Calculated properties

[GGA-PBEsol] CsMgI3 in P63/mmc: hole mass (harmonic mean over directions) = 0.783 m_e
[r2SCAN+D3(BJ)] WMo3S2Se6 in Cm, -4.5% biaxial strain in the (100) plane: hole mass (harmonic mean over directions) = 0.795 m_e, energy relative to the unstrained cell = 67.25 meV/atom, mean in-plane stress, positive in tension = -12.92 GPa
[GGA-PBEsol] MgGaAlO₄ in Imma, orthorhombic, +3% biaxial strain parallel to (001), zero out-of-plane strain: hole mass (harmonic mean over directions) = 1.633 m_e, energy relative to the unstrained cell = 20.13 meV/atom, mean in-plane stress, positive in tension = 10.48 GPa
[SCAN] Li2TaNbO6 in R-3, +2% uniaxial strain along [1-100] (remark: doubtful): hole mass (harmonic mean over directions) = 1.764 m_e